tetragonal TlAuBa₂O₄ (space group P4/mmm), on the lattice of Ba2AuInO4 by r2SCAN -> computed band gap 0.0 eV